[HSE06] beta-Ga2O3 (space group C2/m), V_O–Hf_Ga center, on the Ga site with 6 O neighbours at a mean 2.00 Å and the O site with 4 Ga neighbours at a mean 2.01 Å, net spin 1 μB at charge +2 and 0 μB at charge +1, in a metastable form at charge +2 and +1 (remark: one charge is never the lowest (negative U); the pair isn't bound at some charges; such energies were too low in their lab check): vertical photoluminescence energy for electron capture at charge +2 = 0.71 eV, vertical optical transition energy for electron ionization at q = +1 = 3.15 eV
[r2SCAN] alpha-GaN, V_N–Zn_Ga center, net spin 1 μB at charge +1 and 0 μB at charge 0 (remark: one charge is never the lowest (negative U); such energies were too low in their lab check): vertical photoluminescence energy for electron capture at charge +1 = 1.18 eV, optical ionization energy (vertical) for hole detrapping from charge +1 = 1.19 eV
[HISS] sapphire (Al2O3), Re_Al defect, net spin 1 μB at charge -3 and 0 μB at charge -4 (remark: one charge is never the lowest (negative U); an unsure charge correction; such values missed their lab check): vertical photoluminescence energy for electron capture at charge -3 = 0.49 eV, vertical optical transition energy for electron ionization at q = -4 = 3.18 eV, Eem^vert (h⁺ capture, initial q = -4) = 6.26 eV, optical ionization energy (vertical) for hole detrapping from charge -3 = 8.95 eV
[DD-r²SCAN] monoclinic HfO2 (space group P21/c), W on Hf's site next to a vacancy of O, on the O site with 3 Hf neighbours at a mean 2.08 Å, net spin 1 μB at charge +3 and 2 μB at charge +2 (remark: the spin is unsure; the pair isn't bound at some charges; the host also self-traps holes; such values missed their lab check): Eem^vert (h⁺ capture, initial q = +2) = 2.12 eV, optical ionization energy (vertical) for hole detrapping from charge +3 = 4.32 eV
[r2SCAN] diamond cubic Si (space group Fd-3m), Mn_i–B_Si center, net spin 5 μB at charge +1 and 4 μB at charge 0 (remark: such energies were too low in their lab check): vertical photoluminescence energy for electron capture at charge +1 = 0.34 eV, vertical optical transition energy for electron ionization at q = 0 = 0.47 eV, Eem^vert (h⁺ capture, initial q = 0) = 0.30 eV, optical ionization energy (vertical) for hole detrapping from charge +1 = 0.43 eV